DFT results

At the r2SCAN+D3(BJ) level, In6TeSe2S3 (space group Cm) shows a hole mass (harmonic mean over directions) of 0.229 m_e. According to DFT (PBEsol), beta-NaFeO2-type MgSiN2 ((010) biaxial strain, ε∥ = +3%, ε⊥ = 0) has a hole mass (harmonic mean over directions) of 1.450 m_e and a mean in-plane stress, positive in tension of 10.71 GPa. At the rSCAN level, ordered Hf0.5Zr0.25Ti0.25O2 (space group Pmm2, no. 25) (remark: doubtful) shows a hole mass (harmonic mean over directions) of 1.262 m_e. According to DFT (PBE), ordered Mg0.25Cd0.5Hg0.25Se (space group Pmm2, no. 25) (+3% uniaxial deformation along [010]) has a hole mass (harmonic mean over directions) of 0.197 m_e, an energy relative to the unstrained cell of 3.235 meV/atom and a uniaxial stress, positive in tension of 1.221 GPa.